CrN2 (P-6m2) was studied in TM (remark: doubtful: it includes the strain energy of another functional's geometry), where its formation energy equals -0.36 eV per atom.
RbSn2Br5 (I4/mcm) was studied in MS2 (remark: doubtful: it includes the strain energy of another functional's geometry), where its formation energy equals -1.14 eV per atom.
Within vdW-DF-cx, tetragonal Ir1 Pt1 Sn4 (P4/mmm) (remark: doubtful: it includes the strain energy of another functional's geometry) is found to have a formation energy of -0.43 eV per atom.
tetragonal Ge3 Nb4 Ta1 (I4/mcm) was studied in PET-OMAD-S (machine-learned potential), where its formation energy equals -0.53 eV per atom.
Pb4GeTe5 (I4) was studied in r2SCAN+rVV10, where its formation energy equals -0.38 eV per atom.
Within HSE06+D3(BJ), a nanosheet of monoclinic F6 Pd1 Ta1 (C2/m) (1 layer) (remark: doubtful: it includes the strain energy of another functional's geometry) is found to have a formation energy of -2.44 eV per atom.
tetragonal Ba1 Ca1 O1 Sb2 Sr2 (I4mm) was studied in DFT (r2SCAN), where its formation energy equals -1.81 eV per atom.
monoclinic Mg1 Pb4 Se5 (C2/m) was studied in MACE-MPA-0 (machine-learned potential), where its formation energy equals -0.68 eV per atom.
Within HSE06+D3(BJ), Ag2BrCl3 (Pm) (remark: doubtful: it includes the strain energy of another functional's geometry) is found to have a formation energy of -0.32 eV per atom.
hexagonal Au3 Co2 Ti3 (P6̄2m) was studied in DFT (PBEsol), where its formation energy equals -0.47 eV per atom.
Within AM05, Ta3W2Mo (Cmmm) (remark: doubtful: it includes the strain energy of another functional's geometry) is found to have a formation energy of -0.13 eV per atom.
Within optB88-vdW, tetragonal C5 Nb1 Ta2 V2 (I4/mmm) (remark: doubtful: it includes the strain energy of another functional's geometry) is found to have a formation energy of -0.64 eV per atom.
rhombohedral Al4 Ir2 Rh1 Ti1 (R3̄m) was studied in hybrid DFT (HSE06) (remark: not the ground state; doubtful: it includes the strain energy of another functional's geometry), where its formation energy equals -1.02 eV per atom.
tetragonal In4 Pd5 Zr1 (P4/mmm) was studied in PET-MAD-S 1.6 (machine-learned potential), where its formation energy equals -0.59 eV per atom.
tetragonal Ba2 Ca2 O1 P2 (I4/mmm) was studied in optB88-vdW, where its formation energy equals -1.98 eV per atom.
monoclinic Cl4 Mg1 Tl2 (C2/m) was studied in DFT (r2SCAN), where its formation energy equals -1.60 eV per atom.